DFT results

| Crystal | Space group | Functional | Remark | Formation enthalpy [eV per atom] |
|---|---|---|---|---|
| Ga₂Ni₂YC | P4/mmm | SCAN+rVV10 | doubtful: it includes the strain energy of another functional's geometry | -0.38 |
| Sn₃ZrSe₈ | P2/m | rVV10 | - | -0.51 |
| ZnLiSeCl | R3m | rSCAN | doubtful: it includes the strain energy of another functional's geometry | -1.38 |
| CdHgZnS3 | Imm2 | PET-OMAD-S (machine-learned potential) | - | -0.53 |
| SnHfSe₄ | C2/m | HSE06+D3(BJ) | - | -0.93 |
| SnLu₂ | P6₃/mmc | r²SCAN | - | -0.53 |
| Pb₂CuNi | P3̄m1 | RPA@r2SCAN | - | 0.08 |
| AuSr₂P | Fm3̄m | GGA-PBEsol | - | -0.89 |
| YIn₃Sc₃N₇ | R3m | mBEEF | doubtful: it includes the strain energy of another functional's geometry | -1.05 |
| MgCd₂STe₂ | Imm2 | LAK | doubtful: it includes the strain energy of another functional's geometry | -0.86 |
| In4PSb3 | R3m | GGA-PBEsol | - | -0.07 |
| PdRbKH₂ | Cmcm | MACE-MPA-0 (machine-learned potential) | - | -0.26 |